Calculated properties

TaTi3C4 (tantalum titanium carbide) (Cmmm), point defect C_{i} (q = 0), 32-atom simulation cell
functional: rMS-RPBEl
density of states within about 0.4 eV of the Fermi level: 0.238 states/eV per atom

ZnO (zinc oxide) (P3m1)
functional: optB88-vdW
computed widest gap near the Fermi level: 1.010 eV
computed gap between filled and empty levels: 1.010 eV
experimental value: ZnO (P63mc): band gap = 3.3 eV (298 K)

W3Mo8 intermetallic (C2/m), point defect Re_{Mo} (site 4 of 4), 1 out of 24
functional: r²SCAN
lattice constant a: 9.974 Å
lattice constant b: 3.156 Å
lattice constant c: 11.37 Å
mean distance from the doped site to its 8 nearest neighbours: 2.729 Å
change in volume per atom: -0.155 %

corundum-type In2O3 (R-3c), point defect Bi_{In}, 1 out of 16
functional: HSE06
computed widest gap near the Fermi level: 1.960 eV
computed gap between filled and empty levels: 1.960 eV
experimental value: undoped In2O3 (corundum type, R-3c): band gap = 3.0 eV (approximate)

Pt2AgTe3 (platinum silver telluride) (P-3m1), (0001) slab, t_film = 15.5 Å
functional: PBEsol
density of states within about 0.2 eV of the Fermi level: 0.217 states/eV per atom

Hf2SnS5Se (P3m1), point defect Br_{Se}, 1 out of 4
functional: r²SCAN+D3(BJ)
lattice constant a: 3.646 Å
lattice constant c: 17.88 Å
mean distance from the doped site to its 3 nearest neighbours: 2.762 Å
change in volume per atom: -0.200 %

Na2ThP2 (P-3m1), (11-20) surface, 10.9 Å film
functional: r²SCAN+D4+SOC
ionization energy: 3.8 eV

Mg3Sc9O2 (magnesium scandium oxide) (P-3m1), point defect Cd_{Mg} (site 2 of 2), 1 out of 6
functional: r²SCAN
substitution energy: -0.8 eV

Mg2SiGeP2As2 (C2)
functional: r²SCAN
hole mass (harmonic mean over directions): 0.307 m_e
energy of mixing from MgSiPAs and MgGePAs in the I212121 structure: -0.515 meV/atom

Zr3TiVN5 (zirconium titanium vanadium nitride) (Imm2), (010) slab, t_film = 8.9 Å
functional: LDA
remark: not the ground state
density of states within about 0.2 eV of the Fermi level: 0.558 states/eV per atom
largest spin moment on one atom: 1.594 μB

Fe4PtNi3 intermetallic (R3m)
functional: EAM (force field)
remark: without LO-TO splitting
top optical phonon: 293 cm-1

InBi (P-6m2), (11-20) surface, 5.1 Å film
functional: AM05
remark: doubtful: it includes the strain energy of another functional's geometry
surface energy: 0.4 J/m2

Sc3SeS2 (Immm), (100) slab, t_film = 3.7 Å
functional: HSE06
work function: 3.0 eV

SrZn3 intermetallic (Pmmn), (100) slab, t_film = 10.7 Å
functional: HISS
computed band gap: 0.0 eV

NiSbS (P213), (001) surface, 8.8 Å film
functional: PBEsol
density of states within about 0.2 eV of the Fermi level: 0.439 states/eV per atom

Lu2ZrTiO7 (lutetium zirconium titanium oxide) (Imma)
functional: HSE06
median energy of the optical transitions: 9.607 eV

CaZnP (calcium zinc phosphide) (C2/m)
functional: N12
remark: without LO-TO splitting
top optical phonon: 298 cm-1

ZrSb (Cmcm), neutral Zr vacancy (10-fold site), 36-atom cell, Sb-rich
functional: r²SCAN
defect formation energy: 1.5 eV

SrSn2As2 (strontium tin arsenide) (R-3m), (11-20) slab, t_film = 8.4 Å
functional: LDA
electron affinity: 3.9 eV

Ti3CN2 (P4/nmm), (100) surface, 9.0 Å film
functional: HSE12s
density of states within about 0.2 eV of the Fermi level: 0.322 states/eV per atom

BaCa3Ru4O12 (barium calcium ruthenium oxide) (Pm)
functional: MS-PBEl
remark: doubtful: it includes the strain energy of another functional's geometry
energy of formation: -1.7 eV/atom

Cd2ZnSeTe2 (Cmc21)
functional: r²SCAN+SOC
hole mass (harmonic mean over directions): 0.216 m_e

ScCuZrSe4 (Imma), Hf substituting for Sc, 1 in 4
functional: r²SCAN
substitution energy: 0.9 eV

LiZrRhPb intermetallic (F-43m)
functional: PET-OMat-S (machine-learned potential)
bulk modulus: 112 GPa